First-principles data

Crystal & Space group & Theory & E$_{onset}$ (direct absorption, α = 1/μm) [eV] & Calculated absorption onset relative to the band gap [eV] & E$_{onset}$ (direct absorption, α = 10/μm) [eV] & Direct absorption coefficient at 589 nm [per μm] & Theoretical maximum power conversion efficiency of a 0.5 μm thick solar cell from direct absorption [%] \\
\hline
C$_{14}$H$_{11}$Br$_{2}$N & No. 4 & r2SCAN+rVV10 shifted to the HSE06 gap & 3.55 & 0.02 & 3.66 & 0.00 & 1.0 \\
scolecite (CaAl$_{2}$Si$_{3}$O$_{10}$·3H$_{2}$O) & - & r2SCAN shifted to the HSE06 gap & 7.55 & 0.62 & 8.53 & 0.00 & 0.0 \\
CeGa3(BO3)4 & R32 & r2SCAN+U shifted to the HSE06 gap & 6.04 & 1.46 & 8.39 & 0.00 & 0.0 \\
anhydrous carnotite (KUVO$_{6}$) & - & r2SCAN shifted to the HSE06 gap & 3.89 & 0.01 & 4.22 & 0.00 & 0.1 \\
Rb$_{4}$H$_{2}$IBr & No. 10 & r2SCAN+rVV10 shifted to the HSE06 gap & 4.56 & 0.25 & 4.81 & 0.00 & 0.0 \\
BaMnP$_{2}$O$_{7}$ & No. 2 & r2SCAN+U shifted to the HSE06 gap & 6.24 & 0.64 & 7.61 & 0.00 & 0.0 \\
RbTl$_{2}$PbBr$_{5}$ & No. 71 & r2SCAN+rVV10 shifted to the HSE06 gap & 3.10 & 0.02 & 3.41 & 0.00 & 3.4 \\
C$_{9}$H$_{3}$Co$_{2}$FO$_{6}$ & No. 15 & r2SCAN+rVV10 shifted to the HSE06 gap & 4.33 & 0.07 & 5.26 & 0.00 & 0.0 \\
Rb$_{5}$NaF$_{6}$ & No. 12 & r2SCAN shifted to the HSE06 gap & 7.71 & 0.10 & 8.66 & 0.00 & 0.0 \\
Y$_{3}$TeI$_{7}$ & No. 156 & r2SCAN+rVV10 shifted to the HSE06 gap & 3.13 & 0.14 & 3.32 & 0.00 & 3.3 \\
Sr$_{2}$Zn$_{3}$(PO$_{4}$)$_{2}$(TeO$_{3}$)$_{2}$ & No. 14 & r2SCAN shifted to the HSE06 gap & 5.63 & 0.27 & 5.76 & 0.00 & 0.0 \\
CsK$_{2}$NpO$_{5}$ & No. 71 & r2SCAN shifted to the HSE06 gap & 4.08 & 0.99 & 4.12 & 0.00 & 0.7 \\
K$_{3}$GaS$_{3}$ & No. 14 & r2SCAN+rVV10 shifted to the HSE06 gap & 4.19 & 0.18 & 4.66 & 0.00 & 0.0 \\
TlP$_{2}$IO$_{8}$ & No. 12 & r2SCAN shifted to the HSE06 gap + SOC & 3.32 & 0.04 & 3.55 & 0.00 & 2.1 \\
C12H14MoO3Si & P-1 & r2SCAN+rVV10 shifted to the HSE06 gap & 3.76 & 0.03 & 3.82 & 0.00 & 0.4 \\
ordered RbCd$_{0.5}$Zn$_{0.5}$Cl$_{3}$ & No. 148 & r2SCAN+rVV10 shifted to the HSE06 gap & 3.90 & 0.56 & 5.56 & 0.00 & 0.2 \\